{"compound": "Si(111), with one H on each top Si atom", "system": "etch step (*Si)SiH3 + HCl(g) → *SiH + SiH3Cl(g) (HCl breaking the last Si-Si back bond), 1.15 nm² cell", "method": "r2SCAN+rVV10", "Si-Cl distance at the transition state (a bond that the reaction forms) [Å]": 2.67, "Si-H distance at the transition state (a bond that the reaction forms) [Å]": 1.75, "Cl-H distance at the transition state (a bond that the reaction breaks) [Å]": 1.82, "Si-Si distance at the transition state (a bond that the reaction breaks) [Å]": 2.59, "lower bound on the transition state's imaginary frequency [cm-1]": 619}